[ωB97X-D3(BJ)] gas-phase protolysis TaH2Cp2Cl + HCl → TaHCp2Cl2 + H2: length of the new tantalum–chlorine bond in the first reaction product = 2.49 Å, BO_Mayer(Ta–Cl) of the new bond in product 1 = 0.87, net atomic charge of Ta in the first product by Hirshfeld partitioning = 0.43 e, internuclear distance R(H–H) of the bond created in the second product = 0.76 Å, Mayer bond order of the newly formed hydrogen–hydrogen bond in the second product = 1.00